Computed values

We ran HSE06-D3(BJ)//r2SCAN+rVV10 on the etch step H(g) → H (on its neighbour O), with none of the surface's bonds parted, though O-Si is stretched to 2.3 Å (the first reaction of H• near the Si-O back bond of (*O)2(*S)SiF; S in place of one of the site's O neighbours) on α-cristobalite SiO2(101) with 4.9 single silanols per nm² (1.63 nm² cell) (remark: not checked against measurements) and found that its adsorption energy before reaction (negative if bound) is -0.04 eV and its reaction energy (from the separated reactants to the product) is 0.82 eV.